Calculated properties

Crystal, System, Method, Bader charge of the reacting As atom at the transition state [e], Bader charge of the reacting In atom at the transition state [e], Bader charge of the reacting Zn atom at the transition state [e], Bader charge of the reacting C atom at the transition state [e]
clean (110)-oriented InAs surface, "reaction Zn(C2H5)2(g) → ZnC2H5* + C2H5* (dissociative adsorption; ZnC2H5 goes to the As atom and C2H5 to the In atom) at two bonded surface atoms (bare In and bare As), 1.57 nm² slab cell", r2SCAN+rVV10, -0.89, 0.85, 0.78, -0.41